Calculated properties

| crystal | functional | remark | log10 of the reaction efficiency k/k_coll at 100 °C in the high-pressure limit | log10 of the reaction efficiency k/k_coll at 200 °C in the high-pressure limit | log10 of the reaction efficiency k/k_coll at 300 °C in the high-pressure limit | log10 of the reaction efficiency k/k_coll at 400 °C in the high-pressure limit |
|---|---|---|---|---|---|---|
| the gas-phase protolysis HfCl4 + PH3 → Hf(PH2)Cl3 + HCl | transition-state theory with Eckart tunneling on ωB97M-V//ωB97X-D3(BJ) | this method missed its lab check on rates | -24.7 | -20.2 | -17.2 | -15.0 |